Simulation summary

1. reaction Ir(MeCp)(cod)* → Ir(cyclo[CCH2CH2CHCHCH2CH2CH])(MeCp)* + H* on Ir(111) precovered with 5.0 O per nm², 1.61 nm² cell, cod: 1,5-cyclooctadiene: harmonic transition-state theory on rev-vdW-DF2 (remark: this method missed its lab check on clean surfaces' barriers; an adsorbate's ring lies on the surface, and has nearly left its metal) 300 °C reverse rate constant per site at unit coverages, log10(k/s⁻¹) -7.2
2. SiH₃CH₃* dissociation to CH₃* and SiH₃* on the Si-terminated NiSi₂(111) surface at a precoverage of 9.5 Cl nm⁻², simulation cell of 1.15 nm² in the surface plane: harmonic transition-state theory on optB88-vdW//rev-vdW-DF2 (remark: the same calculation in rev-vdW-DF2 missed its lab check on clean surfaces' barriers; the surface itself rearranges; the layer rearranges into a higher form than its reference, and a lower one may exist; the barrier may be too high, as the path starts above the reactants' lowest state) 300 °C reverse rate constant per site at unit coverages, log10(k/s⁻¹) -3.6
3. CH₃CHCH₂* → CH₂CHCH₂* + H* on Al/Cu-terminated θ-CuAl₂(101): harmonic transition-state theory on r²SCAN+rVV10//rev-vdW-DF2 (remark: the same calculation in rev-vdW-DF2 missed its lab check on barriers; the surface itself rearranges) 300 °C reverse rate constant per site at unit coverages, log10(k/s⁻¹) 6.5
4. the reaction cyclo[CH(SiI2)CHCHCHCH]* → (Cp)* + SiI2* on Co/Si-terminated CoSi2(110): harmonic transition-state theory on optB88-vdW//rev-vdW-DF2 (remark: the same calculation in rev-vdW-DF2 missed its lab check on barriers; an adsorbate has partly split; further bonds break past the saddle) 300 °C reverse rate constant per site at unit coverages, log10(k/s⁻¹) 6.3
5. reaction CH* → C* + H* on Co/Si-terminated CoSi(100) precovered with 15.4 Si per nm², simulation cell of 1.17 nm² in the surface plane: harmonic transition-state theory on RPBE//rev-vdW-DF2 (remark: the surface itself rearranges; the layer rearranges into a higher form than its reference, and a lower one may exist) 300 °C reverse rate constant per site at unit coverages, log10(k/s⁻¹) 2.0
6. reaction Al(CH3CH(CH2)CH3)(MeCp)* → Al(CH3CH(CH2)CH3)* + (MeCp)* on Al-terminated D023-ZrAl3(110): harmonic transition-state theory on rev-vdW-DF2 (remark: this method missed its lab check on barriers; no saddle, as the path falls straight to the products) 300 °C reverse rate constant per site at unit coverages, log10(k/s⁻¹) 10.2
7. fragmentation of adsorbed SiHCl₃ into adsorbed SiHCl₂ and one chlorine adatom on the Si-terminated (111) face of C54 TiSi₂ precovered with iodine at an areal density of 5.9 atoms/nm², simulation cell of 1.36 nm² in the surface plane: harmonic transition-state theory on rev-vdW-DF2 (remark: this method missed its lab check on clean surfaces' barriers; the surface itself rearranges; an adsorbed state may be short-lived; the layer has a lower arrangement that the search missed; only an estimate, as no saddle converged) 300 °C reverse rate constant per site at unit coverages, log10(k/s⁻¹) -1.3
8. the reaction SiH3CH3* → SiH2CH3* + H* on Ru/Si-terminated CsCl-type RuSi(110) precovered with 7.2 Cl per nm², 0.97 nm² cell: harmonic transition-state theory on RPBE//rev-vdW-DF2 (remark: the surface itself rearranges; the layer rearranges into a higher form than its reference, and a lower one may exist) 300 °C reverse rate constant per site at unit coverages, log10(k/s⁻¹) 10.1, log₁₀ of the reaction probability per gas-surface collision at 300 °C, without blocking by the layer -10.5
9. Si₂H₆* → 2 SiH₃* reaction on silicon-terminated Mo₃Si(110) carrying a 3.7 nm⁻² N(CH₃)₂ precoverage, simulation cell of 1.35 nm² in the surface plane: harmonic transition-state theory on RPBE//rev-vdW-DF2 (remark: the layer rearranges into a higher form than its reference, and a lower one may exist; the search may have missed a lower arrangement of the layer) 300 °C reverse rate constant per site at unit coverages, log10(k/s⁻¹) 13.1, log₁₀ of the reaction probability per gas-surface collision at 300 °C, without blocking by the layer -8.5
10. cyclo[CH(SiCl₂)CHCHCHCH]* dissociation to cyclo[CH(SiCl)CHCHCHCH]* + Cl* over the Sc/Si-terminated (010) surface of ScSi (indexed with c < a < b): harmonic transition-state theory on RPBE//rev-vdW-DF2 (remark: the saddle is mainly another motion than the bond's breaking; further bonds break past the saddle) 300 °C reverse rate constant per site at unit coverages, log10(k/s⁻¹) 3.1
11. W((CH₃)₃CN)* → W* + (CH₃)₃CN* on W(110): harmonic transition-state theory on RPBE//rev-vdW-DF2 300 °C reverse rate constant per site at unit coverages, log10(k/s⁻¹) 3.2
12. reaction Ru(C2H5)Cp(CO)2* → RuCp(CO)2* + C2H5* on Ru(10-15): harmonic transition-state theory on optB88-vdW//rev-vdW-DF2 (remark: the same calculation in rev-vdW-DF2 missed its lab check on barriers; an adsorbate's ring lies on the surface, and has nearly left its metal) 300 °C reverse rate constant per site at unit coverages, log10(k/s⁻¹) -12.6
13. dissociation of adsorbed SiH₃CH₃ into SiH₂CH₃* and H* on the Ni/Si-terminated (111) surface of NiSi at a Cp precoverage of 1.9 nm⁻², simulation cell of 1.54 nm² in the surface plane: harmonic transition-state theory on RPBE//rev-vdW-DF2 300 °C reverse rate constant per site at unit coverages, log10(k/s⁻¹) -0.3
14. reaction Al(Me-amd)Cl* → AlCl* + Me-amd* on Al-terminated NiAl(100), Me-amd: N,N'-dimethylacetamidinate: harmonic transition-state theory on rev-vdW-DF2 (remark: this method missed its lab check on barriers; a lower minimum than the products' lies just after the saddle) 300 °C reverse rate constant per site at unit coverages, log10(k/s⁻¹) 6.3
15. surface step SiH₃CH₃* → CH₃* + SiH₃* on Si-terminated tetragonal MoSi₂(112) with a preadsorbed Mo coverage of 19.4 nm⁻², simulation cell of 1.24 nm² in the surface plane: harmonic transition-state theory on r²SCAN+rVV10//rev-vdW-DF2 (remark: the same calculation in rev-vdW-DF2 missed its lab check on clean surfaces' barriers; the surface itself rearranges; the layer rearranges into a lower form than its reference; an adsorbed state may be short-lived) 300 °C reverse rate constant per site at unit coverages, log10(k/s⁻¹) -3.5